Computed values

a-Si$_{3}$N$_{4}$ slab terminated by NH$_{2}$ (4.3 nm⁻²) and NH (4.3 nm⁻²), reaction N-H* + RuCpEt(CO)2 → N-RuEt(CO)2* + CpH (RuCpEt(CO)2 = dicarbonyl(cyclopentadienyl)(ethyl)ruthenium) at a full inhibitor layer of acetic acid (bound by AcOH + NH2* → C2H3O2* + NH3; 4.3 per nm²), A = 1.16 nm² per cell
functional: r2SCAN+rVV10
remark: not checked against measurements; its edge-sharing tetrahedra may be unusually reactive; one patch of a glass that a learned potential made; the slab has a lower form
transition-state energy relative to the separated reactants: 1.97 eV
reaction barrier from the adsorbed state: 2.81 eV
ΔE$_{TS}$ = E$_{TS}$(with inhibitor) − E$_{TS}$(without inhibitor), best site on each surface: 1.10 eV
ΔE, separated reactants → adsorbed products: 1.14 eV
net reaction energy with reactants and products at infinite separation: 1.57 eV

BaNi$_{2}$P$_{2}$ in I4/mmm, r2SCAN-relaxed structure
functional: LAK + Boltzmann transport with a constant mean free path
remark: not checked against measurements
three-axis average of the transverse orbital MR at a field-mean free path product of 100 T nm: 0.96 %
three-axis average of the transverse orbital MR at a field-mean free path product of 1000 T nm: 34 %
orbital Δρ/ρ (B ∥ I, three-axis average, Bℓ = 100 T nm): 0.25 %
orbital Δρ/ρ (B ∥ I, three-axis average, Bℓ = 1000 T nm): 10 %

3.12 cat.% Ge-doped tetragonal Hf$_{0.5}$Zr$_{0.5}$O$_{2}$ (P42/nmc) with 3.12% uncompensated O vacancies per O site, stress-free, Zr$_{16}$Hf$_{15}$GeO$_{62}$ SQS supercell, one configuration
functional: GGA-PBEsol
remark: not checked against measurements
pseudocubic short-axis length: 5.057 Å
intermediate pseudocubic lattice parameter: 5.060 Å
largest pseudocubic lattice parameter: 5.171 Å

O-site F dopant in amorphous InGaZnO (In/Ga/Zn = 1/3/2), E$_{F}$ at the CB minimum, chemical potentials set to half the F$_{2}$ and O$_{2}$ energies, oxygen site previously 1.84 Å from Ga, 1.89 Å from Zn and 2.16 Å from In
functional: HSE06 (relaxed in HSE06)
remark: a learned potential made the glass; not checked against measurements; one site in one model; may include the glass's own relaxation; the ion has left its site, so it's more like an interstitial near a neutral vacancy
formation energy in charge state -1: 0.04 eV

Mo(110)-(2×1) with 0.5 ML of O in threefold hollow sites, C atom (bonded to 3 H and C; one of 2 alike) of intact adsorbed 3-hexyne, coverage = 0.89/nm2
functional: r2SCAN+rVV10
remark: a bond of the surface opens
C–H bond length: 1.09 Å
length of the C–C bond: 1.53 Å
vertical distance above the highest heavy atom of the adsorbate-free surface: 2.7 Å

amorphous SiO2 with 4.1 OH per nm², reaction O-H* + Ru(C6H6)(chd) → O-Ru(C6H6)(chd·H)* (Ru(C6H6)(chd) = (benzene)(1,3-cyclohexadiene)ruthenium) at a full inhibitor layer of bis(dimethylamino)dimethylsilane (bound by SiMe2(NMe2)2 + H* → SiC4H12N* + C2H7N; 2.1 per nm²), less one molecule per cell,, 1.45 nm² cell
functional: r2SCAN+rVV10
remark: not checked against measurements; from a constrained structure, not a true saddle; one patch of a glass that a learned potential made; the reference layer relaxed to a lower form; the slab has a lower form
transition-state energy relative to the separated reactants: 1.16 eV
reaction barrier from the adsorbed state: 1.95 eV
ΔE$_{TS}$ = E$_{TS}$(with inhibitor) − E$_{TS}$(without inhibitor), best site on each surface: 1.49 eV

bulk crystalline NiO in Fm-3m, etch reaction NiO(s) + 2 HCl(g) + 2 NMe3(g) → NiCl2(NMe3)2(g) + H2O(g)
functional: r2SCAN+rVV10
overall energy of reaction per atom etched: -1.61 eV

low-density amorphous InGaZnO$_{4}$ (5.53 g/cm³), Zn atom (bonded to 4 O at 1.88 to 2.15 Å), pristine structure from quench run 4
functional: HSE06 on r2SCAN geometries
remark: such values missed their lab check; a learned potential made the glass
QCC C_Q for Zn-67: 34.2 MHz

reaction CNH2* → NH2* + C* on N-terminated ε-TaN(10-11)
functional: harmonic transition-state theory on optB88-vdW//rev-vdW-DF2
remark: the same calculation in rev-vdW-DF2 missed its lab check on barriers
log10 k$_{fwd}$ (s⁻¹) at 200 °C: 2.5
log10 k$_{fwd}$ (s⁻¹) at 300 °C: 4.4
log10 k$_{fwd}$ (s⁻¹) at 400 °C: 5.7
log10 of the reverse rate constant in s⁻¹ at 300 °C, per site at unit coverages: -2.5

gas-phase electron-impact dissociative ionization e + YH$_{2}$(OH) → YH$_{2}$⁺ + OH + 2e
functional: ωB97M-V//ωB97X-D3(BJ)
remark: not checked against measurements
thermochemical onset at 0 K: 11.81 eV

aqueous cleavage of the Ga-N bond of [Ga(OH)3-NH2]⁻ (a cluster model of GaN in an alkali) by HF with H3O⁺, 3 additional explicit water molecules, 1 M preassociated etchant, incoming ligand binds to the metal first
functional: PBE0-D3(BJ)/SMD//B3LYP-D4
remark: this method missed its lab check; the change with temperature is unreliable; the metal has fewer neighbors than in many solids, so may react far more easily than its film; the metal may hold too few waters; ωB97M-V's barriers on metals are below measured ones
log10 of the reaction rate per bond in 1/s from the Eyring equation at 80 °C with the preassociated etchant complex at 1 M: 7.0

the gas-phase reaction InMe2(nBu) → InMe2 + nBu
functional: a collision-limit estimate on PBE0-D3(BJ)
remark: not checked against measurements
log10 of an upper bound on the high-pressure rate constant in s⁻¹ at 200 °C: -6.6
log10 of an upper bound on the high-pressure rate constant in s⁻¹ at 300 °C: -2.0
log10 of an upper bound on the high-pressure rate constant in s⁻¹ at 400 °C: 1.2

an O vacancy in amorphous In-Ga-Zn oxide (In:Ga:Zn = 3:1:2), mean over O sites bonded to 1 In + 2 Ga + 1 Zn
functional: r²SCAN
remark: a learned potential made the glass; not checked against measurements
site energy relative to the O-site mean in charge state +2: -0.47 eV

SiO$_{2}$ on the polar planes of SiC (4H polytype, model 2), C atom (bonded to 1 C at 1.69 Å and 3 Si at 1.90 to 1.91 Å; 0.0 Å from the defect's centre; at the interface at the Si face (0001) of 4H-SiC) at a C dangling bond (backed by three Si, a C adatom over a second-layer C) (charge +1; at the interface at the Si face (0001) of 4H-SiC) in a stack
functional: r2SCAN ΔSCF on HSE06 geometries
remark: atoms' shifts narrowly missed their lab check; one small model of the interface
C 1s chemical shift relative to the same atom in the absence of the defect: 1.76 eV

hydroxylated (0001) surface of hexagonal La$_{2}$O$_{3}$ with 10.0 OH groups per nm², O atom (in CH3O3S; bonded to S, and to La of the surface; accepting an H bond from O) of the adsorbed product of the step OH* + MeSO3H → O3SMe* + H2O, coverage = 0.83/nm2
functional: r2SCAN+rVV10
remark: one of several forms of this termination; the surface is metastable, as it has a lower form; the product may have lower forms
O–S bond length: 1.47 Å
length of the O-La bond to the substrate: 2.92 Å
H···acceptor distance of the hydrogen bond accepted from O: 2.04 Å
vertical distance above the highest heavy atom of the adsorbate-free surface: 1.1 Å

CHC adsorbed on Ni/Si-terminated NiSi(111) precovered with 10.4 Si per nm², 1.16 nm² cell
functional: rev-vdW-DF2
remark: this method missed its lab check on clean surfaces
formation energy referenced to gas-phase CH$_{4}$ and H$_{2}$: 2.79 eV
adsorption energy relative to that on the clean surface (positive = destabilized): -0.21 eV

Gd-doped tetragonal (P42/nmc) Hf$_{0.5}$Zr$_{0.5}$O$_{2}$ with Gd on 6.25% of cation sites and compensating vacancies on 1.56% of O sites, film constrained in plane to the (001) net of the polar phase, biaxially strained by -1%, own lowest-energy orientation, alloy modeled by one Hf$_{15}$Zr$_{15}$Gd$_{2}$O$_{63}$ SQS
functional: GGA-PBEsol
remark: not checked against measurements; the tetragonal cell is distorted, and is tetragonal only on average; 4f levels left out
calculated band gap E$_{g}$ (counting any defect levels): 4.06 eV

IrH(PF$_{3}$)$_{2}$* → IrH(PF$_{3}$)* + PF$_{3}$* on Al/Ir-terminated IrAl(110)
functional: harmonic transition-state theory on rev-vdW-DF2
remark: this method missed its lab check on barriers; only an estimate, as no saddle converged
log10 k$_{fwd}$ (s⁻¹) at 200 °C: 2.7
log10 k$_{fwd}$ (s⁻¹) at 300 °C: 4.4
log10 k$_{fwd}$ (s⁻¹) at 400 °C: 5.6
log10 of the reverse rate constant in s⁻¹ at 300 °C, per site at unit coverages: 0.7

Ag_6 cluster adsorbed on Ag(111), most stable cluster geometry obtained, surface reaction not included
functional: r2SCAN+rVV10
remark: this method missed its lab check
binding energy per atom relative to isolated adatoms (positive = bound): 0.32 eV
energy to remove one atom from the cluster as an isolated adatom: 0.49 eV
per-atom energy with the bulk metal as zero: 0.45 eV
cohesive energy per atom of the adsorbed cluster, including its bonding to the surface, vs. free atoms (positive = bound): 2.72 eV
fragmentation energy into adsorbed clusters of 4 and 2 atoms: 0.83 eV
fragmentation energy into adsorbed clusters of 3 and 3 atoms: 0.99 eV

Al(Me-amd)(CH3)2 adsorbed on Ru(0001), Me-amd: N,N'-dimethylacetamidinate
functional: r2SCAN+rVV10//rev-vdW-DF2
remark: the same calculation in rev-vdW-DF2 missed its lab check on binding energies; a bond is so stretched that an adsorbate may be little more than its pieces; some starts fell apart, so it may be short-lived
ΔG$_{ads}$ (harmonic approximation, 200 °C, 10 Pa): -1.46 eV
ΔG$_{ads}$ (harmonic approximation, 300 °C, 10 Pa): -1.10 eV
ΔG$_{ads}$ (harmonic approximation, 400 °C, 10 Pa): -0.74 eV

atomic N overlayer on the Co-Si co-terminated (110) face of CoSi$_{2}$, in-plane cell area 1.21 nm²
functional: optB88-vdW//rev-vdW-DF2
remark: not checked against measurements; the surface itself rearranges; at best metastable in rev-vdW-DF2; may be far too high, as forms that rebuild the surface were set aside
E$_{f}$ per adsorbate at 10.7 nm⁻² (average, referenced to N$_{2}$(g)): -0.55 eV

bare Si0.5Ge0.5(100), with buckled dimers (p(2×2)), reaction SiH3Me → SiH2Me* + H* (SiH3Me = methylsilane), 1.22 nm² cell
functional: r2SCAN+rVV10
remark: this method missed its lab check on barriers; a lower path may exist; one random arrangement of the alloy
reaction barrier from the adsorbed state: 0.44 eV
transition-state energy relative to the separated reactants: -0.18 eV

OH⁻ attack on Si(SiH$_{3}$)$_{3}$–Cl (molecular model of silicon after a halogen etch) in water with rupture of the Si–Cl bond, direct mechanism with no adduct intermediate, 3 additional explicit waters, etchant concentration 1 mol/L
functional: r2SCAN-D4/SMD//B3LYP-D4
remark: this method missed its lab check
G(reactant complex) − G(separated reactants) at 25 °C: 41.9 kJ mol⁻¹
free energy of the product complex with respect to the isolated reactants at 25 °C: -71.2 kJ mol⁻¹

TiN(111) covered by 2/3 ML O + 1/3 ML OH, both on the N sites that continue the bulk lattice, Hf atom (bonded to 4 Br, and to O of the surface) of intact adsorbed HfBr4, coverage = 1.08/nm2
functional: r2SCAN+rVV10
remark: an idealized termination
shortest Hf–Br bond: 2.52 Å
longest Hf-Br bond distance: 2.59 Å
length of the Hf-O bond to the substrate: 2.02 Å
vertical distance above the highest heavy atom of the adsorbate-free surface: 2.2 Å

2H-stacked WS$_{2}$ (P63/mmc) in which arsenic substitutes for 2.08% of the sulfur atoms (impurity density 7.7×10²⁰ cm⁻³), layered bulk, periodic dopants (q = 0), undoped r2SCAN+rVV10 cell, w/o SOC
functional: HSE06 on r2SCAN+rVV10 geometries
remark: not checked against measurements
number of free holes per dopant atom: 1
calculated undoped host band gap: 1.576 eV

one Li atom on an unsupported 1H-MoS$_{2}$ monolayer in which a single Mo is replaced with Nb
functional: RPBE on r2SCAN+rVV10 geometries
remark: the same calculation in r2SCAN+rVV10 missed its lab check
E$_{ads}$ at the most favorable site, referenced to the isolated atom, positive for binding: 3.38 eV
energy of the transition state for crossing the sheet, with the free atom as zero: 2.18 eV
most favorable site energy, adatom on the perfect sheet as reference: -1.97 eV
relative energy of the pass-through transition state (zero: adatom on pristine sheet): 3.59 eV

HfZrO4 in P21, interstitial P, an ordered alloy
functional: r2SCAN with HSE06 band edges
remark: a lower state may be missing; the guest may have taken a host atom's site
lowest thermodynamically stable charge state: -3 e

gaseous SiH3OO, name: silylperoxyl radical
functional: B2GP-PLYP-D3(BJ)//ωB97X-D3(BJ)
remark: not checked against measurements
VIE: 10.48 eV
EA_v: 1.12 eV
EA (adiabatic, to the rearranged anion): 2.62 eV
VDE (rearranged anion): 3.97 eV

amorphous In-Ga-Zn oxide (In:Ga:Zn = 2:3:1), Ga atom (bonded to 4 O; 3.38 Å from the defect) at an O vacancy holding two H (charge 0; as two H on metals; the missing O was bonded to 2 In, 1 Ga and 1 Zn; nearest metals In at 1.8 Å, Ga at 2.1 Å, Zn at 2.4 Å, In at 2.4 Å and In at 3.4 Å)
functional: HSE06 on r2SCAN geometries
remark: such values missed their lab check; a learned potential made the glass
⁷¹Ga quadrupole coupling constant (C_Q): 13.5 MHz

the gas-phase dissociative ionization e⁻ + GaMe3(NMe3) → GaMe2(NMe3) + CH3⁺ + 2 e⁻
functional: ωB97M-V//ωB97X-D3(BJ)
remark: not checked against measurements
thermochemical onset at 0 K: 13.12 eV

BHN(C(CH3)(NCH(CH3)2))(CH(CH3)2) adsorbed on Co(0001)
functional: optB88-vdW//rev-vdW-DF2
remark: the same calculation in rev-vdW-DF2 missed its lab check
formation energy ΔE$_{f}$ with respect to gaseous BH$_{3}$, NH$_{3}$, CH$_{4}$ and H$_{2}$: 3.38 eV

gas-phase dissociation ZrCl3(NMe2)⁺ → ZrCl3⁺ + NMe2
functional: ωB97M-V//ωB97X-D3(BJ)
remark: not checked against measurements; a structure keeps a stray imaginary mode
ΔE of dissociation at 0 K: 3.16 eV